* Ti7InN2 (space group Fm-3m): PBEsol DOS near EF (about ±0.2 eV) 1.044 states/eV per atom, G_VRH 75.08 GPa, polycrystalline Young's modulus (Hill) 196.6 GPa, elastic stiffness constant C11 274.8 GPa, elastic stiffness constant C12 119.9 GPa, elastic stiffness constant C44 73.56 GPa